triclinic La$_2$O$_5$Sb (P$\bar{1}$)
functional: r2SCAN+rVV10
V/N: 15.6 Å³/atom

orthorhombic C$_2$TiU$_2$ (Cmcm)
functional: DFT-r2SCAN
V/N: 13.7 Å³/atom

tetragonal Mn$_2$Sb$_4$Zn$_3$ (P$\bar{4}$m2)
functional: r2SCAN+rVV10
V/N: 22.3 Å³/atom

monoclinic BiFe$_3$O$_6$ (Pc)
functional: r2SCAN+U+rVV10
V/N: 11.2 Å³/atom

monoclinic CuW (P2/m)
functional: DFT-r2SCAN
V/N: 13.8 Å³/atom

trigonal As$_2$Bi$_4$Te$_3$ (P$\bar{3}$m1)
functional: r2SCAN+D4
V/N: 31.9 Å³/atom

monoclinic Ni$_2$Pd$_7$Te (C2/m)
functional: DFT-PBEsol
V/N: 14.6 Å³/atom

Pd5Te3 (C2)
functional: r2SCAN+rVV10
V/N: 20.6 Å³/atom

trigonal Bi$_2$Mg$_4$MnTe$_2$ (P3m1)
functional: r2SCAN+rVV10
V/N: 29.5 Å³/atom

triclinic FeGeScSe$_5$ (P$\bar{1}$)
functional: r2SCAN+rVV10
V/N: 25.0 Å³/atom

monoclinic Co$_2$GeO$_6$Sr (P2$_1$/c)
functional: r2SCAN+U
V/N: 12.3 Å³/atom

rhombohedral Hf$_3$N$_5$Sc (R$\bar{3}$m)
functional: DFT-r2SCAN
V/N: 12.7 Å³/atom